{"formula": "acac adsorbed on Si-terminated IrSi(011) (axes b < a < c)", "case": "acac: acetylacetonate", "xc": "rev-vdW-DF2", "remark": "this method missed its lab check", "formation energy w.r.t. CH4(g) + H2O(g) + H2(g) [eV]": 3.46}
{"formula": "gaseous GeMe3(SiMe3)", "xc": "PBE0-D3(BJ)", "total dipole moment [D]": 0.41, "E(HOMO) [eV]": -6.77, "calculated E_gap (HOMO-LUMO) [eV]": 6.47, "zero-point correction [kJ mol⁻¹]": 580.3, "standard molar entropy S°_m(298 K) [J/(mol K)]": 510, "harmonic frequency of the mode with the highest IR intensity [cm⁻¹]": 828}
{"formula": "HfZrO4", "sg": "Pc", "case": "vacancy of O, on the O site with 2 Hf + 1 Zr neighbours at a mean 2.11 Å, net spin 0 μB at charge +2 and 1 μB at charge +1", "xc": "HSE06 + one-dimensional multiphonon theory", "remark": "from an extrapolated curve; near or past the s-wave limit, so it only shows fast capture; such values missed their lab check badly, and real capture can be far faster", "electron capture cross section by direct multiphonon emission at 300 K for the defect in charge state +2 [cm²]": 1.5e-14, "electron capture cross section by direct multiphonon emission at 150 K for the defect in charge state +2 [cm²]": 1.2e-14, "electron capture cross section by direct multiphonon emission at 450 K for the defect in charge state +2 [cm²]": 1.9e-14, "electron trapping coefficient at 300 K via direct multiphonon emission, trap charge state +2 prior to capture [cm³/s]": 1.3e-07, "thermal activation energy of σn near 300 K, electron capture at q = +2 [eV]": 0.01}
{"formula": "lanthanum-doped ZrO2, monoclinic P21/c polymorph, 6.25% cation-site substitution, 1.56% of O sites vacant as compensation", "case": "clamped to the polar phase's (111) plane at -3% biaxial strain, in its own lowest orientation, one quasi-random Zr30La2O63 cell", "xc": "DFT (LDA)", "remark": "not checked against measurements", "smallest pseudocubic lattice constant [angstrom]": 5.083, "median of the three pseudocubic lattice parameters [angstrom]": 5.099, "longest pseudocubic lattice parameter [angstrom]": 5.218}